Calculated properties

Within DFT (r2SCAN), Os3FeEr2 (P63/mmc) is found to have a crystal density of 15.43 g/cm³, a decomposition energy (negative if stable) of 8 meV atom⁻¹ and a DOS(EF) of 0.69 per eV per atom.